With LDA, we obtain for Ge2ZrSnO6 (Fm-3m) a lowest optical phonon at the zone centre (negative if imaginary) of -270.7 cm⁻¹.
Calculations on RbCuInN2 (P-4m2) with PET-OMat-S (machine-learned potential) yield a lowest optical phonon at the zone centre (negative if imaginary) of 39.39 cm⁻¹.
Calculations on KNaZn2F6 (Fm-3m) (at 9 GPa) with PET-OMAD-S (machine-learned potential) yield a lowest optical phonon at the zone centre (negative if imaginary) of -136.1 cm⁻¹.
Calculations on MgHgZnS3 (P3m1) with PET-MAD-S 1.6 (machine-learned potential) yield a lowest optical phonon at the zone centre (negative if imaginary) of -87.61 cm⁻¹.
With vdW-DF2, we obtain for NbSeTe (P-6m2) a lowest optical phonon at the zone centre (negative if imaginary) of 23.82 cm⁻¹.
Calculations on ScAl3O6 (R3) (+1.2% strain applied along the [0001] axis) with GGA-PBEsol yield a lowest optical phonon at the zone centre (negative if imaginary) of 238.1 cm⁻¹.
With MACE-MPA-0 (machine-learned potential), we obtain for RbMg2AsSe (I-4m2) a lowest optical phonon at the zone centre (negative if imaginary) of 39.80 cm⁻¹.
With GGA-PBE, we obtain for Al3N2P (P3m1) a lowest optical phonon at the zone centre (negative if imaginary) of 119.3 cm⁻¹.
Calculations on LiBiO2 (P-6m2) with SevenNet-0+D3(BJ) (machine-learned potential) yield a lowest optical phonon at the zone centre (negative if imaginary) of -58.65 cm⁻¹.
With PET-OMat-S (machine-learned potential), we obtain for Zr3Sn (Fm-3m) a lowest optical phonon at the zone centre (negative if imaginary) of 122.1 cm⁻¹.
Calculations on HfW3Se8 (P1) with GFN1-xTB (tight binding) yield a lowest optical phonon at the zone centre (negative if imaginary) of 59.80 cm⁻¹.
Calculations on AuPdSn2 (P3m1) with PET-OMat-S (machine-learned potential) yield a lowest optical phonon at the zone centre (negative if imaginary) of 31.04 cm⁻¹.
Calculations on KSrBr3 (P4/mbm) with GGA-PBE yield a lowest optical phonon at the zone centre (negative if imaginary) of -34.20 cm⁻¹, a mean electronic relative permittivity of 2.724, a long-wavelength refractive index (mean over directions) of 1.651 and a birefringence (extraordinary less ordinary index) of 0.008.
With PET-OMat-S (machine-learned potential), we obtain for SnSi2CGe2 (P3m1) a lowest optical phonon at the zone centre (negative if imaginary) of 34.69 cm⁻¹.
Calculations on SrCaSn2O6 (P4/mmm) with CHGNet 0.3.0 (machine-learned potential) yield a lowest optical phonon at the zone centre (negative if imaginary) of -196.3 cm⁻¹.
With GFN1-xTB (tight binding), we obtain for a sheet of MoS2 (+1.6% uniaxial strain in its plane, at right angles to a shortest lattice vector, other dimensions held) a lowest optical phonon at the zone centre (negative if imaginary) of 236.2 cm⁻¹.